DFT results

| Formula | Symmetry | Case | Theory | Remark | Result |
|---|---|---|---|---|---|
| monoclinic AgFeGa4Se8 | #5 | neutral Fe interstitial, 28-atom host supercell | DFT (PBE) | - | average DOS within approximately ±0.4 eV of the Fermi level 0.297 states/eV per atom; spin polarisation near the Fermi level -64.63 %; total spin magnetic moment of the cell 11.99 μ_B; maximum spin magnetic moment on a single atom 3.133 μ_B |
| tetragonal GeNi6Si | #123 | - | DFT (PBEsol) | doubtful | average DOS within approximately ±0.4 eV of the Fermi level 0.567 states/eV per atom |
| trigonal GePd6Si2 | #143 | - | r2SCAN meta-GGA | - | average DOS within approximately ±0.4 eV of the Fermi level 0.214 states/eV per atom |
| triclinic HfSi4Ti2Zr | #2 | In substituting for Si (next to 1 Hf, 2 Si, 4 Ti and 2 Zr), 1 out of 16 | DFT (PBEsol) | - | average DOS within approximately ±0.4 eV of the Fermi level 0.385 states/eV per atom |
| orthorhombic HfN2Ti3 | #31 | C substituting for N (next to 2 Hf and 4 Ti), 12.5% C doping | SCAN | - | average DOS within approximately ±0.4 eV of the Fermi level 0.483 states/eV per atom |
| cubic AlNb6Sb | #200 | Pb substituting for Al, 25% Pb doping | DFT (PBEsol) | doubtful | average DOS within approximately ±0.4 eV of the Fermi level 0.979 states/eV per atom |
| trigonal Al2Cu | #164 | biaxially strained by +2% in the (0001) plane ({111} in cubic notation) | PBE+D3 | doubtful | average DOS within approximately ±0.4 eV of the Fermi level 0.299 states/eV per atom |
| Cu2STe | P4mm | Sb substituting for S, 6.25% Sb | DFT-LDA | - | average DOS within approximately ±0.4 eV of the Fermi level 0.525 states/eV per atom |